First-principles data

Formula	Space group	Method	ion-clamped dielectric constant (r²SCAN)
orthorhombic Lu2ZnZrO6	#36	DFT (r2SCAN)	4.35
monoclinic NaSbO2	#15	DFT (r2SCAN)	4.24
hexagonal LaHS	#194	DFT (r2SCAN)	6.71
trigonal Tl3Be2Br11	#150	DFT (r2SCAN)	4.87